Computed values

BEEF-vdW + harmonic transition-state theory on rescaled rev-vdW-DF2 geometries and vibrations gives oxygen ingress at the (111) face of rhodium (O overlayer of areal density 10.6 nm⁻² (6 atoms per cell), most weakly held atom penetrating from its optimal site no more than 2.15 Å beneath the surface to its optimal site 2.15 to 4.3 Å beneath it, remainder left adsorbed) (remark: not checked against measurements) a log10 of the rate constant in s⁻¹ (200 °C) of -6.8, a log10 of the rate constant in s⁻¹ (300 °C) of -3.3 and a log10 of the rate constant in s⁻¹ (400 °C) of -0.9.

BEEF-vdW + harmonic transition-state theory on rescaled rev-vdW-DF2 geometries and vibrations gives nitrogen ingress at the (0001) face of ruthenium (initial state: most stable surface site, final state: most stable subsurface site down to 2.15 Å, moving atom: the most weakly adsorbed of 3 N per cell (5.2 nm⁻²), others remain adsorbed) (remark: not checked against measurements) a log10 of the rate constant in s⁻¹ (200 °C) of -15.8, a log10 of the rate constant in s⁻¹ (300 °C) of -10.8 and a log10 of the rate constant in s⁻¹ (400 °C) of -7.3.